First-principles data

When H2O adsorbed on a full inhibitor layer of hexanethiol (bound by HexSH + OH* → C6H13S* + H2O; 4.2 per nm²) on amorphous HfO2 film surface with an areal OH density of 6.7/nm² (1.19 nm² cell) is calculated with r²SCAN+rVV10 (remark: one patch of a glass that a learned potential made), the shortest distance from the molecule's O to the surface's Hf is 2.42 Å, the shortest distance from the molecule's H to the surface's O is 2.18 Å and the net Bader charge of the adsorbed molecule is 0.01 e.